Computed values

compound & symmetry & system & functional & result \\
\hline
SnSi5C6 & R3, rhombohedral & -1.6% equibiaxial strain in (0001) & HSE06@PBE & theoretical direct gap E_g,dir 3.330 eV \\
FeNiB2 & Pmc2_1, orthorhombic & uniaxial strain ∥ [010]: -0.8% & DFT-PBEsol & V/N 7.7 Å3/atom \\